Simulation summary

## clinoenstatite-type magnesium metagermanate, nitrogen substituting for oxygen, 8f site, fractional coordinates 0.14, 0.43, 0.6
HSE06 results
transition level above valence band (+1/0): 1.18 eV
transition level below conduction band (+1/0): 3.41 eV
transition level above valence band (0/-1): 2.15 eV
transition level below conduction band (0/-1): 2.44 eV

## Cd4Te3S [Pmm2], interstitial hydrogen atom
DD-RSH-CAM results
transition level above valence band (+1/-1): 1.50 eV
transition level below conduction band (+1/-1): 0.20 eV

## YNi5(10-11) surface [P6/mmm], a half layer of Ni termination above Ni and YNi2
r²SCAN results
work function: 4.2 eV

## NaTb(SO4)2·H2O(11-20) surface [P3_121], 2 O (out of 3 O) termination above O2H2 and NaS2O4, from the bulk band edges
r²SCAN results
remark: 4f levels left out
ionization potential: 8.0 eV

## IrO2 (iridium dioxide) [P4_2/mnm], (101) surface plane, O termination above Ir
r²SCAN results
tensile surface stress averaged over directions: 1.4 N/m

## LaIn2 [Imma], (001) surface, ending in La over 2 In
r²SCAN results
surface energy: 0.8 J/m²

## Ta4Rh5Sb5(312) surface [I-4], Ta2RhSb3 (out of Ta4Rh3Sb4) termination above Rh (out of RhSb) and Rh, from the bulk band edges
HSE06 results
ionization potential: 5.1 eV

## Sc8Ru2Ga(010) surface [Imm2], a half layer of Sc2Ga termination above Sc
r²SCAN results
surface energy: 1.5 J/m²